[PBE] cubic FeTi in Pm-3m: bulk modulus = 194 GPa
[r2SCAN] hexagonal InBaGe in P63/mmc: energy of formation = -0.62 eV per atom
[r2SCAN] Sm2Rh2Pb in P4/mbm: density = 10.65 g/cm³, states at Fermi level = 0.634 per eV per atom
[r2SCAN] rhombohedral MnCuNaTe2 in R3m: density = 5.13 g/cm³, cohesive energy = 3.14 eV/atom
[r²SCAN+rVV10] tetragonal MnBe2MgTe4 in I-42m: density = 4.66 g/cm³, cohesive energy = 3.45 eV/atom
[r²SCAN+rVV10] trigonal CsNO2 in P3121: calculated least direct gap = 2.92 eV
[r2SCAN] orthorhombic HfCuCsS3 in Cmcm: energy to give off solid S = 1.65 eV per S atom, mass that the first step gives off as S = 4.5 %
[PBE] tetragonal TaYO4 in I41/amd: net moment = 0.00 μB per atom